Crystal; Symmetry; Theory; Remark; Polycrystalline shear wave velocity [km/s]; Elastic-constant Debye temperature T_D [K]
tetragonal antiperovskite Cr₃NAs; -; DFT (PBEsol); doubtful; 4.072; 607.6
sodium silver aluminum selenide NaAgAl₂Se₄; I4̄, #82; DFT (r2SCAN); -; 1.814; 206.7
Nb-V-W compound Nb₄VW₃; Cmmm, #65; MACE-MPA-0 (machine-learned potential); -; 2.436; 319.2
Cs4Mg2Cd2SbAs3; Fmm2; PET-OMat-S (machine-learned potential); -; 1.568; 159.2
SnSi₆Ge₅; P1, #1; MACE-MPA-0 (machine-learned potential); -; 2.659; 320.6
Na2Li2MgZnTe4; Cm; hybrid DFT (HSE06); -; 1.811; 199.3
ordered Ag₂HgSnSe₀.₅S₃.₅; P1, #1; SevenNet-0 (machine-learned potential); -; 1.286; 146.3
Hf₃Co₆B₃Si₂Ge; Fmm2, #42; PET-OMat-S (machine-learned potential); -; 3.451; 500.6
K₂MgH₃F; Immm, #71; DFT (PBEsol); -; 3.203; 424.3
KLi2Sb; Pmmn; DFT (r2SCAN); -; 2.139; 233.4
TaW3Mo4; P2/m; DFT (PBEsol); -; 3.016; 400.3
CsNa₂TaSe₃S; Cm, #8; MACE-MPA-0 (machine-learned potential); -; 1.430; 147.4